* Sc3CuAl3Si2 (10-10) surface (P-62m): the study of adsorption in HSE06+D4 (starting from r2SCAN's structures) CH3 adsorption energy (HSE06+D4) 0.15 eV